DFT results

With r2SCAN, we obtain for the B-Zn pair ($\mathrm{B_{Si}}$–$\mathrm{Zn_{Si}}$) in diamond cubic Si (charge-state-specific ground-state geometry) a lowest eigenvalue of the elastic dipole tensor in charge state -1, with the Fermi level at the VBM (positive for lattice expansion) of -9.5 eV, an elastic dipole P$_{mid}$ (intermediate eigenvalue, positive for outward expansion of the crystal), charge -1, E$_{F}$ = VBM of -3.5 eV and an elastic dipole tensor, max. principal value (q = -1, E$_{F}$ at VBM, > 0 for expansion) of -3.5 eV.

Calculations on gaseous Rh(Me-amd)(cod) (name: (1,5-cyclooctadiene)(N,N'-dimethylacetamidinato)rhodium) with ωB97X-D3(BJ) yield a center–ligand internuclear distance R(Rh–N) of 2.076 Å, a center-to-ligand d$_{min}$(Rh–C) of 2.095 Å, a longest centre–ligand distance r$_{max}$(Rh–C) of 2.116 Å, a θ_N-Rh-N of 64 ° and a N-Rh-cod angle of 148 degrees.

Calculations on the gas-phase dissociative ionization e⁻ + Mo(CO)2(PMe3) → Mo(CO)2 + PMe3⁺ + 2 e⁻ with r2SCAN-D4//ωB97X-D3(BJ) (remark: not checked against measurements; a ground state's spin is unsure) yield a thermodynamic threshold (T = 0 K) of 10.01 eV.

Calculations on randomly distributed substitutional B on Si sites in NiSi$_{2}$ (Fm$\bar{3}$m, #225) (defect-to-lattice-site ratio 5.8:100, corresponding to 9% of the silicon positions) with r2SCAN on PBEsol geometries yield a rough proportion of the projected density of states (PDOS) at the Fermi energy due to nickel of 66 %, a rough proportion of the projected density of states (PDOS) at the Fermi energy due to silicon of 31 % and a rough proportion of the projected density of states (PDOS) at the Fermi energy due to boron of 3 %.

With r2SCAN, we obtain for H at an interstitial site in Ag (Fm$\bar{3}$m, #225) (most stable position, H coordination: 6 Ag) a H LVM energy (lowest of 3 modes, fixed host) of 56 meV, a ħω_2 of H in the frozen host (ω$_{1}$ ≤ ω$_{2}$ ≤ ω$_{3}$) of 56 meV and an energy of the highest of the three local vibrational modes of H in a frozen host lattice of 56 meV.

Calculations on the Sn-vacancy pair ($\mathrm{Sn_{Ga}}$–$\mathrm{v_{Ga}}$) in wurtzite GaN (P6$_{3}$mc, #186) (charge -1, spin 1/2, about C1 symmetry, nucleus: Ga with 4 N at 1.95 Å, 3.48 Å from the atom with the most spin) with PBEsol on HSE06 geometries (remark: the isotropic part lacks core polarization) yield a gallium-69 contact hyperfine constant of -8.80 MHz and an anisotropic part (A∥ − a$_{iso}$)/2 of the ⁶⁹Ga hyperfine interaction of 0.41 MHz.

Calculations on gaseous BOF2⁻ (singlet, anion of: difluorooxoboron) with ωB97X-D3(BJ) yield a Hirshfeld charge on B of 0.18 e, a Hirshfeld charge on O of -0.62 e and a charge on each fluorine atom by Hirshfeld partitioning of -0.28 e.

With HSE06 on r2SCAN+rVV10 geometries, we obtain for polar orthorhombic Hf$_{0.5}$Zr$_{0.5}$O$_{2}$ with Ce substituting for 6.25% of the cations ((001) layer biaxially strained by +2%, one Hf$_{15}$Zr$_{15}$Ce$_{2}$O$_{64}$ quasirandom cell, no configurational averaging) (remark: not checked against measurements) a calculated energy gap (counting any defect levels) of 3.85 eV.

With r2SCAN, we obtain for a Zn atom (bonded to 4 O; 2.54 Å from the defect) at an O vacancy (charge +2; the missing O was bonded to 2 In and 2 Zn; nearest metals In at 1.8 Å, Zn at 2.2 Å, Zn at 2.5 Å, In at 2.9 Å and Zn at 3.2 Å) in amorphous In-Zn oxide (In:Zn = 1:5) (remark: not checked against measurements; a learned potential made the glass; without the cell's charged background, about 0.2 eV higher per unit of positive charge; with the core hole its sign may differ) an initial-state ΔBE(Zn 1s) vs. the Zn mean in the defect-free film of 0.12 eV and an initial-state Zn 1s core-level binding energy shift relative to the same atom in the defect-free structure of 0.11 eV.

Calculations on a single Bi adatom on monolayer MoS2 with PBEsol (remark: the same calculation in r2SCAN+rVV10 missed its lab check on barriers; the program warned about an electronic state) yield a hopping barrier along the easiest diffusion direction of 0.059 eV.

Calculations on substitutional As on the Si site at the (4,4) quadruple Shockley stacking fault on the (0001) plane in SiC (P6$_{3}$mc, #186) (4H stacking, Zhdanov indices ordered towards the Si face, total charge +1 e) with r2SCAN (VASP) yield a QTAIM charge of As in the site adjacent to the fault plane of 1.3 e, a closest arsenic–carbon contact at the position nearest the plane of the fault of 1.928 Å, an off-site shift Δr(As) at the site closest to the fault of 0.00 Å, an arsenic Bader net charge away from the fault (bulk-like site) of 1.3 e, a minimum As–C distance far from the fault plane of 1.923 Å and an off-center displacement of As far from the fault of 0.01 Å.

With HSE06 on r2SCAN geometries, we obtain for an In atom (bonded to 5 O; 3.94 Å from the defect) at an O vacancy (charge 0; the missing O was bonded to 3 Ga; nearest metals Ga at 1.4 Å, Ga at 1.6 Å, Ga at 3.3 Å, Zn at 3.3 Å and Zn at 3.3 Å) in amorphous In-Ga-Zn-O (In:Ga:Zn = 1:3:2) (remark: such values missed their lab check, which had only other elements; a learned potential made the glass) a C_Q(¹¹⁵In) of -232 MHz.

Calculations on a free-standing 1.05 nm thick (100) film of IrAl (Pm-3m) (7 atomic layers, both faces Al-terminated) with RPBE on rescaled r2SCAN geometries (remark: this method missed its lab check on elements' work functions) yield a work function Φ of 4.12 eV.

Calculations on Pd vacancy in Pd2Si (P-62m) (the 3f Pd site) with r2SCAN + dilute-defect thermodynamics (remark: not checked against measurements; the crystal distorts easily, so it may depend on the cell; may depend on the cell's size) yield a low-temperature effective formation energy at exact stoichiometry of 0.96 eV.

Calculations on CCHCH(O)CH$_{2}$CC* + O* -> CCCH$_{2}$CH(O)CC* + OH* on W (110) with harmonic transition-state theory on r2SCAN+rVV10//rev-vdW-DF2 (remark: the same calculation in rev-vdW-DF2 missed its lab check on barriers) yield a log₁₀(k$_{1}$/s⁻¹), forward step, per site with θ = 1 for each adsorbed reactant, T = 200 °C of -7.0, a log₁₀(k$_{1}$/s⁻¹), forward step, per site with θ = 1 for each adsorbed reactant, T = 300 °C of -3.4, a log₁₀(k$_{1}$/s⁻¹), forward step, per site with θ = 1 for each adsorbed reactant, T = 400 °C of -0.9 and a log10 of the backward rate constant in site⁻¹ s⁻¹ at 300 °C and unit coverages of 5.4.

Calculations on the reaction Rh(cod)* + O* → Rh(cyclo[CCH2CH2CHCHCH2CH2CH])* + OH* on Rh(211) (cod: 1,5-cyclooctadiene) with harmonic transition-state theory on rev-vdW-DF2 (remark: this method missed its lab check on barriers) yield a log₁₀(k$_{1}$/s⁻¹), forward step, per site with θ = 1 for each adsorbed reactant, T = 200 °C of 0.8, a log₁₀(k$_{1}$/s⁻¹), forward step, per site with θ = 1 for each adsorbed reactant, T = 300 °C of 2.8, a log₁₀(k$_{1}$/s⁻¹), forward step, per site with θ = 1 for each adsorbed reactant, T = 400 °C of 4.3 and a log10 of the backward rate constant in site⁻¹ s⁻¹ at 300 °C and unit coverages of 0.2.